PBEsol predicts that the band of the Si-O stretch of OH bonded to Si (the lower in wavenumber of 2 such; one mode per cell) at the reacting site after the step O-H* + O-MoOCl3* → (O)2MoOCl2* + HCl (earlier: MoOCl4 binds at O-H and loses Cl as HCl) on OH-terminated amorphous SiO2 (4.1 OH nm⁻²) (supercell cross-section 1.5 nm²) (remark: not checked against measurements; one small patch, and a learned potential made the glass; another conformer than in r2SCAN+rVV10; the product may have lower forms; rough, from few k-points) has an absolute IR intensity A per cell (E ∥ surface, both directions summed) of 840 km/mol.